According to LDA, a sheet of WReSeS3 (remark: doubtful: it includes the strain energy of another functional's geometry) has an energy of mixing from WReS4 and WReSe4 as such sheets of -16.66 meV/atom. At the PET-OMat-S (machine-learned potential) level, an atomically thin sheet of WReSe<sub>3</sub>S (remark: doubtful: the cell and its end members may not have kept one structure) shows an energy of mixing from WReS4 and WReSe4 as such sheets of 2.255 meV/atom.